compound, space group, case, theory, remark, result
amorphous In-Ga-Zn oxide (In:Ga:Zn = 2:1:1), -, "In atom (with a share of the trapped electrons; neighbours O at 2.21, 2.23, 2.28 and 2.49 Å; nearest metal Zn at 2.86 Å; 4.08 Å from the defect) at interstitial H (charge -1; as a hydroxyl; nearest metals Ga at 2.3 Å, Ga at 2.4 Å, Zn at 2.6 Å, Zn at 2.6 Å and Zn at 2.6 Å)", LAK ΔSCF on r2SCAN geometries, "not checked against measurements; a learned potential made the glass; it may ionize in a larger cell; metals trap two of the electrons, and in HSE06 such forms are almost never as stable as charge +1; without the cell's charged background, about 0.2 eV higher per unit of positive charge", In 3d core-level shift (CLS) from the mean In binding energy in the pristine film -0.50 eV
quartz (SiO2), "P3221, no. 154", interstitial Au, r²SCAN, -, "shortest Au–O bond length, q = +1 2.08 Å; shortest Au–Si bond length, q = -1 2.33 Å"
InGaZnO4 in a low-density amorphous state at 4.75 g/cm³, -, "O atom (bonded to 3 In; 3.35 Å from the defect) at interstitial H (charge -1; as a hydroxyl; nearest metals Zn at 2.5 Å, In at 2.7 Å, In at 2.7 Å, Ga at 2.9 Å and Ga at 3.6 Å)", LAK on r2SCAN geometries, "such values missed their lab check; a learned potential made the glass; it may ionize in a larger cell; metals trap two of the electrons, and in HSE06 such forms are almost never as stable as charge +1", ¹⁷O C_Q 5.17 MHz
"bare Si(100), with buckled dimers (p(2×2))", -, "reaction B2H6 → B2H5* + H*, 1.18 nm² cell", optB88-vdW//r2SCAN+rVV10, not checked against measurements; other bonds change too, energy change of reaction from isolated reactants to adsorbed products -1.66 eV
CaRhSn2, Cmcm, "r2SCAN structure, axes a < c < b", r²SCAN, -, "resistivity–mean free path product for transport along a, constant-λ approximation 15.1 ×10⁻¹⁶ Ω m²; (ρ₀λ)_b, constant mean free path 25.1 ×10⁻¹⁶ Ω m²; ρλ along the c axis at constant λ 19.3 ×10⁻¹⁶ Ω m²; ρλ product (constant mean free path, from the direction-averaged conductivity) 19.0 ×10⁻¹⁶ Ω m²"
InCl3 + PH3 dissociation channel of the isolated InCl3(PH3) molecule, -, -, ωB97M-V//ωB97X-D3(BJ), not checked against measurements, 0 K bond dissociation energy 0.67 eV
adsorbed cyclic CH(CH3)CH2CH2CH2CH2 on the Al3Sc(111) surface exposing both Al and Sc, -, -, detailed balance with unit sticking on rev-vdW-DF2, this method missed its lab check on binding energies, log10 of the rate constant for desorption in s⁻¹ at 200 °C 10.9; log10 of the rate constant for desorption in s⁻¹ at 300 °C 11.7; log10 of the rate constant for desorption in s⁻¹ at 400 °C 12.3
w-AlN:Lu with Lu at 8.33% of cation sites, -, "(0001) film, 0% biaxial strain, one Al44Lu4N48 SQS", r2SCAN+rVV10, not checked against measurements, lattice parameter a 3.156 Å; unit-cell parameter c 5.009 Å
isolated neutral F–I atom pair, -, "lowest electronic state found, head-on collision, vs. center-of-mass energy", scalar-relativistic r2SCAN, not checked against measurements, distance of closest approach at 1 eV 1.513 Å; distance of closest approach at 3 eV 1.454 Å; distance of closest approach at 10 eV 1.330 Å; distance of closest approach at 30 eV 1.164 Å; distance of closest approach at 100 eV 0.945 Å; distance of closest approach at 300 eV 0.716 Å
bilayer of WSSe (S-W-Se from the bottom) on MoSSe (Se-Mo-S from the bottom) in AbA AbA stacking, -, "anion positions in capital letters, lowest plane first, strained to remove the lattice mismatch", rev-vdW-DF2, not checked against measurements, electrostatic potential of the top vacuum region relative to the bottom one -3.2 mV
CH3CH2OH* + Cl* → CH3CH2O* + HCl* step on the (111) surface of Cu, -, -, harmonic transition-state theory on optB88-vdW//rev-vdW-DF2, the same calculation in rev-vdW-DF2 missed its lab check on barriers, log10 of the backward rate constant in site⁻¹ s⁻¹ at 300 °C and unit coverages 11.4
an O vacancy near the interface of amorphous Al2O3 on amorphous InGaZnO4, -, "1.2 Å into the amorphous Al2O3 from interface 1, at a site bonded to 2 Al + 1 Ga, Fermi level at the VBM of amorphous InGaZnO4, against O2 molecules", HISS, one site in one model; includes a wider rearrangement of the stack; not converged with the cell's size; a lower structure may be missing; not checked against measurements, E^f (q = +2) -2.35 eV
amorphous In-Ga oxide (In:Ga = 3:1), -, "In atom (bonded to 6 O; 2.63 Å from the defect) at interstitial H (charge +1; as a hydroxyl; nearest metals Ga at 2.4 Å, In at 2.5 Å, Ga at 2.5 Å, In at 2.5 Å and In at 2.6 Å)", HSE06 on r2SCAN geometries, "such values missed their lab check, which had only other elements; a learned potential made the glass; the structure isn't a minimum in HSE06", C_Q(¹¹⁵In) 284 MHz
ferroelectric orthorhombic HfO2, -, "interstitial H, charge +1, C1 symmetry, local vibrational mode: the 2nd highest of 3, a bend or wag of H across its bond to O", RPBE at r2SCAN's lattice, -, wave number within the harmonic approximation 945 cm-1
non-crystalline In–Ga–Zn oxide with [In]:[Ga]:[Zn] = 2:3:1, -, "Zn atom (neighbours O at 1.94, 1.97, 1.97 and 2.03 Å; nearest metal Zn at 2.74 Å; 4.12 Å from the defect) at an O vacancy (charge +1; the missing O was bonded to 1 In and 2 Ga; nearest metals Ga at 1.8 Å, In at 2.3 Å, Ga at 2.6 Å, Ga at 3.4 Å and Ga at 3.8 Å)", HSE06 on r2SCAN geometries, a learned potential made the glass; this form is never the stable one in HSE06, atomic s spin population ρs in the PAW sphere 0.006 electrons; np↑ − np↓ within the atomic PAW sphere 0.004 electrons; net spin of d character in the atom's projector augmented-wave sphere 0.000 electrons
isolated neutral P–S atom pair, -, minimum-energy electronic state among those found, scalar-relativistic r2SCAN, -, highest occupied molecular orbital (HOMO) energy at r = 0.4 Å -6.88 eV; highest occupied molecular orbital (HOMO) energy at r = 0.45 Å -5.78 eV; highest occupied molecular orbital (HOMO) energy at r = 0.5 Å -5.05 eV; highest occupied molecular orbital (HOMO) energy at r = 0.6 Å -5.29 eV; highest occupied molecular orbital (HOMO) energy at r = 0.7 Å -3.42 eV; highest occupied molecular orbital (HOMO) energy at r = 0.8 Å -2.18 eV